Simulation summary

RuAsSe (space group Pc, no. 7), (100) surface; r2SCAN+rVV10 (remark: may be polar); E<sub>surf</sub>: 1.21 J/m^2
B<sub>6</sub>TeO<sub>12</sub> (space group R-3, no. 148), (0001) surface; r2SCAN (remark: may be polar); E<sub>surf</sub>: 0.92 J/m^2